First-principles data

Formula & Case & Theory & Remark & log10 of the net rate per site in s⁻¹ at 250 °C, for this reaction in the absence of competing ones & log10 of the net rate per site in s⁻¹ at 400 °C, for this reaction in the absence of competing ones & log10 of the net rate per site in s⁻¹ at 550 °C, for this reaction in the absence of competing ones \\
\hline
Ru(0001) (clean surface) & reaction [C4H7O]* + MoCl5 → Cl* + [C4H7O]MoCl4* at a full inhibitor layer of butanal (bound by butanal → C4H7O* + ½ H2; 3.8 per nm²), 1.57 nm² cell, gas at 10 Pa & transition-state theory on optB88-vdW//r²SCAN+rVV10 & not checked against measurements; from a constrained structure, not a true saddle; the adsorbed precursor is ionized, so this holds only at about one per cell; the rate leaves out the wait in a deeper state, so may be far too fast; the top may be a constrained point on the way into the layer; with estimated vibrations & 4.1 & 4.1 & 3.8 \\